[DFT (r2SCAN)] LaFeGe3 [I4mm], (213) surface: specific surface energy = 1.1 J m-2
[DFT (r2SCAN)] (110)-oriented AsHS2 surface [Pna2_1]: specific surface energy = 0.1 J m-2
[DFT (PBEsol)] SrY2O2 [I4/mmm], (105) surface: specific surface energy = 0.7 J m-2
[DFT (r2SCAN)] (10-11)-oriented Y5MgIn3 surface [P6_3/mcm]: specific surface energy = 1.1 J m-2
[DFT (r2SCAN)] (01-12)-oriented Sc2O surface [P-3m1]: specific surface energy = 1.4 J m-2
[r2SCAN+rVV10] (131)-oriented SrGa2Te4 surface [Cccm]: specific surface energy = 0.4 J m-2
[DFT (r2SCAN)] (10-11)-oriented ZnGe(SO4)3 surface [R3c] (remark: may be polar): specific surface energy = 0.6 J m-2
[r2SCAN+rVV10] (10-12)-oriented CdAl12O19 surface [P6_3/mmc]: specific surface energy = 2.7 J m-2
[DFT (r2SCAN)] (100)-oriented spinel MgRh2O4 surface, differently terminated (remark: may be polar): specific surface energy = 1.9 J m-2
[r2SCAN+rVV10] (110)-oriented antifluorite K2Te surface: specific surface energy = 0.3 J m-2
[DFT (r2SCAN)] (102)-oriented chalcopyrite CuGaTe2 surface: specific surface energy = 0.4 J m-2
[DFT (r2SCAN)] (20-1)-oriented Mg2NiTa2O8 surface [C2/m] (remark: may be polar): specific surface energy = 1.1 J m-2
[DFT (r2SCAN)] (11-20)-oriented Zr5CoSb3 surface [P6_3/mcm]: specific surface energy = 1.3 J m-2
[r2SCAN+rVV10] (20-21)-oriented Hf2Te surface [P6_3/mmc]: specific surface energy = 1.5 J m-2
[r2SCAN+rVV10] (001)-oriented Ba4P2O surface [Pbca]: specific surface energy = 0.6 J m-2
[DFT (r2SCAN)] (201)-oriented Cs2Te3 surface [Pnma]: specific surface energy = 0.1 J m-2
[r2SCAN+rVV10] (102)-oriented Mg2CdZnSe4 surface [I-42m]: specific surface energy = 0.6 J m-2
[DFT (r2SCAN)] (10-14)-oriented Rh3Cu surface [R-3m]: specific surface energy = 2.1 J m-2
[DFT (r2SCAN)] (11-20)-oriented Ni2ZnSi2 surface [P-3m1], spin-paired calculation: specific surface energy = 1.3 J m-2
[r2SCAN+D4] (0001)-oriented rhombohedral Sb2Te3 surface [R-3m]: specific surface energy = 0.1 J m-2
[DFT (r2SCAN)] ZrW7 [Im-3m], (310) surface: specific surface energy = 3.6 J m-2
[DFT (r2SCAN)] (11-20)-oriented Cd3InAlO6 surface [R3m]: specific surface energy = 0.8 J m-2
[r2SCAN+rVV10] (100)-oriented CIF3 surface [Cmce]: specific surface energy = 0.1 J m-2
[r2SCAN+D4] (0001)-oriented BiAs surface [R3m]: specific surface energy = 0.5 J m-2